Calculated properties

Calculations on the complex formed by substitutional Sb and substitutional Te in diamond cubic Si [Fd-3m] with HSE06 yield a pair binding energy (energy cost of separating the pair) for Fermi level at the valence band maximum of -1.03 eV, a pair binding energy (energy cost of separating the pair) for Fermi level in the middle of the gap of -0.22 eV, a pair binding energy (energy cost of separating the pair) for Fermi level at the conduction band minimum of 0.47 eV and a pair binding energy (energy cost of separating the pair) for neutral pair from neutral constituents of 0.47 eV.